compound; symmetry; method; remark; result
ScNbO4; Cmc21; HSE; doubtful; hole mass (harmonic mean over directions) 1.831 m_e
CsZn2BO3Cl2; R32; TASK; -; hole mass (harmonic mean over directions) 2.013 m_e
Mg2PbHg3Se3Te3; Cm; r²SCAN; -; hole mass (harmonic mean over directions) 0.260 m_e
NaPbIrH6; P3m1; DFT-LDA; -; hole mass (harmonic mean over directions) 0.624 m_e
SrAl4S7; C2/c; r²SCAN; doubtful; hole mass (harmonic mean over directions) 1.032 m_e
TiIrBi; F-43m; DFT-LDA; -; "hole mass (harmonic mean over directions) 0.386 m_e; shear modulus (Hill average) 49.72 GPa; Young's modulus (Hill average) 135.2 GPa; elastic constant C11 230.5 GPa; elastic constant C12 126.2 GPa"
MgPO3; R-3; r2SCAN+D4; -; hole mass (harmonic mean over directions) 2.641 m_e
ErAlO3; R-3c; TASK; doubtful; hole mass (harmonic mean over directions) 3.667 m_e
BeMgSnSiP4; I-4; GGA-PBEsol; -; "hole mass (harmonic mean over directions) 0.300 m_e; shear modulus (Hill average) 38.54 GPa; Young's modulus (Hill average) 98.90 GPa; elastic constant C11 106.1 GPa; elastic constant C12 58.07 GPa"
MgCdZn3Te5; R3m; rMGGAC; -; hole mass (harmonic mean over directions) 0.441 m_e
Sc5GaN6; Cm; GGA-PBEsol; doubtful; hole mass (harmonic mean over directions) 2.539 m_e
ScGa4N5; I4/m; r²SCAN; doubtful; hole mass (harmonic mean over directions) 0.553 m_e